Computed values

According to RPBE, LaScHf<sub>2</sub>O<sub>7</sub> in #5 has a hole effective mass (harmonic mean over directions) of 1.671 m₀.
According to GGA-PBEsol, HfZrSnGeO<sub>8</sub> in #82 (remark: doubtful) has a hole effective mass (harmonic mean over directions) of 2.886 m₀.
According to SCAN, In<sub>3</sub>AlB<sub>2</sub>N<sub>6</sub> in #8 (at a pressure of 2.5 GPa) has a hole effective mass (harmonic mean over directions) of 0.438 m₀.
At the rev-vdW-DF2 level, GaYBN<sub>3</sub> in #63 (remark: doubtful) shows a hole effective mass (harmonic mean over directions) of 0.818 m₀.
At the r²SCAN level, tetragonal PbTiO<sub>3</sub> (-3.6% (110) biaxial strain) shows a hole effective mass (harmonic mean over directions) of 0.482 m₀, a strain energy of 22.33 meV per atom and an average in-plane stress (σ<sub>xx</sub> + σ<sub>yy</sub>)/2 (tensile > 0) of -7.960 GPa.
At the GGA-PBE level, GeSi<sub>2</sub>N<sub>4</sub> in #6 (-0.75% (100) biaxial strain) (remark: doubtful) shows a hole effective mass (harmonic mean over directions) of 1.280 m₀.
According to GGA-PBEsol, Pb<sub>2</sub>HfTiO<sub>6</sub> in #123 has a hole effective mass (harmonic mean over directions) of 0.423 m₀.
At the GGA-PBE level, Y<sub>2</sub>In<sub>3</sub>Al<sub>2</sub>N<sub>7</sub> in #160 shows a hole effective mass (harmonic mean over directions) of 0.911 m₀.
At the GGA-PBEsol level, InAlO<sub>3</sub> in #155 (+1.5% uniaxial deformation along [0001]) (remark: doubtful) shows a hole effective mass (harmonic mean over directions) of 1.696 m₀.
At the r²SCAN level, ordered ZnS<sub>0.8</sub>Se<sub>0.2</sub> in #44 shows a hole effective mass (harmonic mean over directions) of 0.424 m₀.
At the GGA-PBE level, GeTiO<sub>4</sub> in #113 (ε<sub>biax</sub> = +1.6% in the (001) plane, all other strains zero) shows a hole effective mass (harmonic mean over directions) of 1.868 m₀, a strain energy of 5.906 meV per atom and an average in-plane stress (σ<sub>xx</sub> + σ<sub>yy</sub>)/2 (tensile > 0) of 6.013 GPa.
According to GGA-PBE, ScGa<sub>2</sub>AlN<sub>4</sub> in #8 has a hole effective mass (harmonic mean over directions) of 1.721 m₀.
According to GGA-PBEsol, Pb2Hg2S3Se in P3m1 (at 4.5 GPa) has a hole effective mass (harmonic mean over directions) of 0.232 m₀.
At the PBEsol+D3 level, LiAgGa2S4 in I-42m (+2.4% biaxial strain in the (001) plane) shows a hole effective mass (harmonic mean over directions) of 0.597 m₀.
According to GGA-PBE, TiO2 in Fd-3m (at 4.5 GPa) (remark: doubtful) has a hole effective mass (harmonic mean over directions) of 1.291 m₀. Experimentally, TiO2 (anatase, I41/amd) at ambient pressure has a hole mass of 0.8 m_e.
According to PW91, NaMgHBr<sub>2</sub> in #10 has a hole effective mass (harmonic mean over directions) of 1.222 m₀.